{"compound": "KSi2P3", "space_group": "C2/c", "method": "DFT-HSE06", "calculated energy gap [eV]": 1.68}